Simulation summary

## F_O defect in a-In-Ga-O (In/Ga = 3/1), at an O site originally bonded to Ga at 1.89 Å, Ga at 1.98 Å, In at 2.15 Å, In at 2.45 Å, Fermi level at the conduction band minimum, against ½F2 and ½O2
HSE06 results
remark: a learned potential made the glass; not checked against measurements; one site in one model
formation energy in charge state +1: -1.03 eV
formation energy in charge state -1: 2.15 eV

## amorphous Si3N4 with 4.3 NH2 and 4.3 NH per nm², full inhibitor layer of methanesulfonic acid (bound by MeSO3H + NH2* → CH3SO3* + NH3), 1.16 nm² cell, 3.4 molecules per nm²
r²SCAN+rVV10 results
remark: one patch of a glass that a learned potential made; the slab has a lower form
average oxygen–silicon distance for the bonds that attach the adsorbate to the surface: 1.69 angstrom
mean Bader charge of the largest adsorbed fragment of a molecule: -0.88 e
change in cell dipole moment relative to the uninhibited surface, positive with the positive end outward: -0.74 e Å

## the reaction NiO(Me-amd)* → Ni(Me-amd)* + O* on Ni(111), Me-amd: N,N'-dimethylacetamidinate
RPBE//rev-vdW-DF2 results
remark: this method puts whole depositions too far uphill
energy change of the surface reaction, each species adsorbed on its own: -0.07 eV

## Sr4Hf3O10 in the Ruddlesden-Popper structure, stress-free, space group P21/c, the ideal Ruddlesden-Popper cell's axes a ≤ b
PBEsol results
remark: not checked against measurements; the Ruddlesden-Popper cell can't hold tilts that may lower it
mean metal–anion–metal bridging angle between octahedra: 157.7 degrees
maximum deviation of the cell angles from 90°: 0.3 degrees

## S replacing Si at the (111) twin boundary in NiSi with the MnP structure, one solute atom per 1.14 nm²
r²SCAN results
remark: not checked against measurements; the cut leaves faces that lie above the crystal's plain ones
effect of solute on work of separation, per solute atom, Rice-Wang (positive = cohesion-enhancing, negative = embrittling), ground-state solute site on either fracture surface: -1.80 eV
change in work of separation per unit area (solute at its most stable site on either fracture surface): -0.25 J/m2
surface binding energy of the solute with respect to a substitutional site in bulk NiSi, most stable site on either fracture surface, negative for binding: -2.36 eV

## gaseous GeCl3(Me-amd), name: trichloro(N,N'-dimethylacetamidinato)germane
binary-encounter-Bethe (BEB) theory on Hartree-Fock orbitals with an ωB97M-V threshold results
remark: not checked against measurements
Maxwell-averaged electron ionisation rate coefficient ⟨σv⟩ at Te = 2 eV: 5e-16 m³/s
Maxwell-averaged electron ionisation rate coefficient ⟨σv⟩ at Te = 3 eV: 4.3e-15 m³/s
Maxwell-averaged electron ionisation rate coefficient ⟨σv⟩ at Te = 5 eV: 3e-14 m³/s
Maxwell-averaged electron ionisation rate coefficient ⟨σv⟩ at Te = 10 eV: 1.7e-13 m³/s

## amorphous HfO2 (6.7 F nm⁻²), etch step *HfF4 + HF(g) → *HfF4-F + H (on 1 O) (HF splitting its H-F bond), at a site where one Hf atom starts bonded to O at 1.96, O at 2.03, O at 2.03, F at 2.16, F at 2.18, F at 2.25, F at 2.43 Å, 1.19 nm² cell
r²SCAN+rVV10 results
remark: not checked against measurements; one patch of a glass that a learned potential made; one site of one small amorphous model; other bonds change too; the product isn't quite the equation's; the surface is metastable, as it has a lower form
energy of the product relative to the separated reactants: -1.00 eV

## a-In–Ga–Zn–O with cation ratio In:Ga:Zn = 4:2:3, In atom (bonded to 6 O at 2.14 to 2.37 Å), defect-free, quenched sample 1
LAK on r²SCAN geometries results
remark: such values missed their lab check, which had only other elements; a learned potential made the glass
¹¹⁵In quadrupolar coupling constant C_Q: 174 MHz

## Cu [#225], substitutional Ta (Cu site) at the 1/2⟨110⟩ dislocation of edge character, Burgers vector 1/2⟨110⟩, line along ⟨112⟩, glide plane (111), one defect per 8.7 Å of line
PBEsol results
Ta nearest-neighbour distance in bulk: 2.58 angstrom
q_Löwdin(Ta), bulk: -0.59 e

## pristine C54-TiSi2(001), HfCl4 adsorbed on a full inhibitor layer of butanal (bound by butanal → C4H7O* + H*; 3.8 per nm²), 1.57 nm² cell
optB88-vdW//r²SCAN+rVV10 results
remark: not checked against measurements; the inhibitors move aside, over an unknown barrier; the slab has a lower form
non-dissociative adsorption energy (negative if bound): -1.70 eV

## amorphous Ga-Zn oxide (Ga:Zn = 1:2), Ga atom (bonded to 4 O; 3.17 Å from the defect) at interstitial H (charge +1; as a hydroxyl; nearest metals Ga at 2.4 Å, Zn at 2.4 Å, Zn at 2.4 Å, Zn at 2.7 Å and Zn at 2.9 Å)
HSE06 on r²SCAN geometries results
remark: such values missed their lab check; a learned potential made the glass; includes a lasting rearrangement of the glass
⁷¹Ga quadrupolar coupling constant C_Q: 26.4 MHz

## AsIn [#216], Sb replacing As at the coherent twin interface with (111) twin plane, a rotation twin, charge 0
r²SCAN results
net atomic charge of Sb from Bader analysis, site nearest the fault plane: -0.57 e
nearest-neighbor distance of Sb on the site nearest the fault plane: 2.781 angstrom
Q_Bader(Sb), far from the fault: -0.57 e
Sb nearest-neighbour distance far from the fault plane: 2.782 angstrom
defect relaxation volume away from the fault, in the bulk-like region: 12.5 Å3

## protonolysis channel of the gas-phase WCl6 + (CH3)2NNH2 reaction leading to W(CH3N(CH3)NH)Cl5 + HCl
transition-state theory with Eckart tunneling on ωB97M-V//ωB97X-D3(BJ) results
remark: this method missed its lab check on rates
log10 of the per-collision reaction probability at 100 °C in the high-pressure limit: -14.4
log10 of the per-collision reaction probability at 200 °C in the high-pressure limit: -12.7
log10 of the per-collision reaction probability at 300 °C in the high-pressure limit: -11.6
log10 of the per-collision reaction probability at 400 °C in the high-pressure limit: -10.7

## amorphous Al2O3 with 7.2 OH per nm², Mo(CO)6 adsorbed on a full inhibitor layer of CF3COOH (bound by CF3COOH + OH* → C2O2F3* + H2O; 3.6 per nm²), 1.11 nm² cell
transition-state theory on rev-vdW-DF2//r²SCAN+rVV10 results
remark: not checked against measurements; one patch of a glass that a learned potential made; the slab has a lower form; with estimated vibrations
log10 of the rate coefficient for molecular desorption in s⁻¹ at 150 °C: 12.3

## breithauptite (NiSb) [#194]
TASK results
remark: not checked against measurements
ballistic conductance per unit area across the (0001) plane: 0.789 ×10¹⁵ S/m²
ballistic conductance per unit area across the (10-10) plane: 0.759 ×10¹⁵ S/m²
ballistic conductance per unit area across the (11-20) plane: 0.762 ×10¹⁵ S/m²
ballistic conductance per unit area across the (10-11) plane: 0.738 ×10¹⁵ S/m²
ballistic conductance per area, mean over all planes: 0.745 ×10¹⁵ S/m²

## adsorbate-free Si(100) with p(2×2) dimer buckling, SiCl4 adsorbed, 1.18 nm² cell, gas at 10 Pa
transition-state theory on rev-vdW-DF2//r²SCAN+rVV10 results
remark: this method missed its lab check on desorption
log10 of the fractional coverage of physisorbed or chemisorbed intact molecules in equilibrium with the gas at 250 °C, not counting reactions: -8.3